First-principles data

TaNb2Ru5 (Pbam, no. 55) by r²SCAN -> main component V_zz of the EFG tensor at Ta 12.9 ×10²¹ V/m², EFG asymmetry (Ta) 0.40, modulus of the tantalum nuclear quadrupole coupling e²Qq/h 986 MHz, highest nuclear quadrupole resonance frequency of tantalum 208 MHz, main component V_zz of the EFG tensor at Nb -1.64 ×10²¹ V/m², EFG asymmetry (Nb) 0.68
ordered Ba0.5Sr0.5Pd2 (F-43m, no. 216) by r²SCAN -> main component V_zz of the EFG tensor at Ba 0.00 ×10²¹ V/m², main component V_zz of the EFG tensor at Sr 0.00 ×10²¹ V/m², main component V_zz of the EFG tensor at Pd -13.7 ×10²¹ V/m², EFG asymmetry (Pd) 0.00, modulus of the palladium nuclear quadrupole coupling e²Qq/h 219 MHz, highest nuclear quadrupole resonance frequency of palladium 65.8 MHz